First-principles data

DFT (PBEsol) gives TaFeSr2O6 (P4/mmm, No. 123) a formation enthalpy of -2.69 eV/atom.
DFT (PBE) predicts that orthorhombic tridymite (SiO2) (C2221) (+3.38% shear strain between [001] and [010]) has a total energy per atom referenced to zero strain of 1.919 meV/atom and a shear stress of 1.154 GPa.